Computed values

[SevenNet-l3i5 (machine-learned potential)] orthorhombic MnPbSb₂O₈ in Cmmm, on the lattice of MnSnSb2O8: shear modulus (Hill average) = 54.72 GPa, Young's modulus (Hill average) = 148.5 GPa, Poisson's ratio (Hill average) = 0.357, longitudinal speed of sound in a polycrystal = 5.905 km/s, transverse speed of sound in a polycrystal = 2.786 km/s, elastic Debye temperature = 402.9 K
[HSE] tetragonal RbMnSb in P4/nmm: calculated band gap = 1.61 eV
[r2SCAN+rVV10] tetragonal Zr₂IrCo₃Si₄ in P4̄m2: density of states within about 0.2 eV of the Fermi level = 0.473 states/eV per atom
[r2SCAN+rVV10] alpha-SnSe in Pnma: mean electron mass = 0.22 m_e
[GGA-PBEsol] rhombohedral SrVSb₂ in R3̄m: density of states within about 0.2 eV of the Fermi level = 0.849 states/eV per atom, mean Fermi velocity = 2.217 10⁵ m/s, spin polarisation near the Fermi level = 69.35 %, largest spin moment on one atom = 1.466 μB
[r2SCAN+D3(BJ)] tetragonal C₂ZnN₂ in I4̄2d: volume = 20.4 Å³/atom
[OFR2] tetragonal ZrAgGe in I4/mmm: density of states within about 0.2 eV of the Fermi level = 0.279 states/eV per atom
[revTPSS] Sn5Si3 in P-4m2: density of states within about 0.2 eV of the Fermi level = 0.126 states/eV per atom
[SG4] ScInS2 in P-3m1 (remark: without LO-TO splitting): top optical phonon = 319 cm-1
[PBEsol+SOC] LaRuSbO6 in P312: largest spin moment on one atom = 1.427 μB, largest orbital moment on one atom, in size = 0.037 μB
[r²SCAN] tetragonal SnTe₃ in P4/nmm: density of states within about 0.2 eV of the Fermi level = 0.433 states/eV per atom, shear modulus (Hill average) = 12.16 GPa, Young's modulus (Hill average) = 33.45 GPa, elastic constant C11 = 74.68 GPa, elastic constant C12 = 51.76 GPa, elastic constant C13 = 33.57 GPa
[rVV10] monoclinic PdOF₃ in C2/m: volume = 13.5 Å³/atom